compound	symmetry	case	theory	remark	principal ²⁹Si hyperfine value (smallest in size) [MHz]	principal ²⁹Si hyperfine value (middle in size) [MHz]	principal ²⁹Si hyperfine value (largest in size) [MHz]
alpha-quartz silica	P3221	hydrogen at an interstitial site paired with silicon-site magnesium, charge 0, spin 1/2, about C1 symmetry, nucleus: Si with 4 O at 1.61 Å, 1.61 Å from the atom with the most spin	HSE06	the isotropic part lacks core polarization	19.2	20.3	21.6